Simulation summary

Compound & Space group & Case & Functional & Remark & Result \\
\hline
orthorhombic NiSi & #62 & substitutional Sn impurity at the Si site, element-rich limits at μ$_i$ = μ$_i$(pure element) or where a vacancy formation energy reaches zero, other compounds neglected & RPBE on r2SCAN geometries & not checked against measurements & defect formation energy of dissolved Sn, Ni-rich chemical potentials, bulk Sn reference 0.32 eV; defect formation energy of dissolved Sn, Si-rich chemical potentials, bulk Sn reference 1.25 eV \\
methyl-terminated OSG (SiCOH) with Me/Si ≈ 0.67 (Si$_{27}$C$_{18}$O$_{45}$H$_{54}$ cell) & - & one Ne atom, energetically preferred site in one glass model, centered 3.18 Å from the nearest atom of the unperturbed network, closest approach Ne–H at 3.13 Å & r2SCAN on r2SCAN+rVV10 geometries & not checked against measurements; the glass is a bond-switching model & solution energy E$_{sol}$ (gas-phase reference, negative = bound) -0.06 eV \\
amorphous phase of TiO$_2$ & - & one Ar atom, energetically preferred site in one glass model, centered 1.79 Å from the nearest atom of the unperturbed network, closest approach Ar–O at 2.58 Å & rev-vdW-DF2 on r2SCAN+rVV10 geometries & not checked against measurements; a learned potential made the glass; bonds of the glass change & solution energy E$_{sol}$ (gas-phase reference, negative = bound) 1.04 eV \\
hexagonal Ti$_5$Si$_3$ & #193 & substitutional Zn impurity at the Si site & RPBE on r2SCAN geometries & not checked against measurements & dissolution energy of Zn with elemental bulk Zn and Si as reference states 1.80 eV \\